| crystal | space group | case | functional | remark | result |
|---|---|---|---|---|---|
| YCuO₃ | R3̄c | biaxially strained by +0.8% in the (0001) plane | HSE12s | - | density of states within about 0.2 eV of the Fermi level 0.165 states/eV per atom; energy relative to the unstrained cell 1.592 meV/atom; mean in-plane stress, positive in tension 2.961 GPa |
| MoZrN₂ | P6̄m2 | - | MS-PBEl | - | density of states within about 0.2 eV of the Fermi level 0.441 states/eV per atom |
| NbWPd₈ | P4/m | - | TM | - | density of states within about 0.2 eV of the Fermi level 0.724 states/eV per atom |
| Fe₅Pt₄Pd | Pmmm | P = 4 GPa | r2SCAN | - | density of states within about 0.2 eV of the Fermi level 0.565 states/eV per atom; spin polarisation near the Fermi level -53.74 %; largest spin moment on one atom 3.327 μB |
| SrMg₂Cu₂ | I4/mmm | - | HSE06 | - | density of states within about 0.2 eV of the Fermi level 0.469 states/eV per atom; shear modulus (Hill average) 9.51 GPa; Young's modulus (Hill average) 26.46 GPa; elastic constant C11 43.14 GPa; elastic constant C12 40.61 GPa; elastic constant C13 35.69 GPa |
| BaLaPt | P4/nmm | at the lattice parameters of BaCaPt | SOGGA | doubtful | density of states within about 0.2 eV of the Fermi level 1.070 states/eV per atom |
| Sc₄AsTe₄ | I4/m | - | PBEsol | - | density of states within about 0.2 eV of the Fermi level 0.344 states/eV per atom |
| WInO4 | Cmmm | -2% uniaxial strain along [010] | r2SCAN | doubtful: the average over energy may be far from the value at the Fermi level itself, and can even change the other way | density of states within about 0.2 eV of the Fermi level 0.210 states/eV per atom |
| HfSnS₃Se | Cm | -1.6% [010] uniaxial strain | r2SCAN+D3(BJ) | - | density of states within about 0.2 eV of the Fermi level 0.064 states/eV per atom; energy relative to the unstrained cell 2.590 meV/atom; uniaxial stress, positive in tension -2.033 GPa |
| Ni3Au3Ga2 | Pmmm | - | SOGGA11 | - | density of states within about 0.2 eV of the Fermi level 0.503 states/eV per atom |
| AgCu2PSe4 | P-42m | on the lattice of AgCu2VSe4 | PBEsol+SOC | - | density of states within about 0.2 eV of the Fermi level 0.823 states/eV per atom |
| V₂RhPt | P4/mmm | - | optB88-vdW | - | density of states within about 0.2 eV of the Fermi level 0.986 states/eV per atom; mean Fermi velocity 3.791 10⁵ m/s |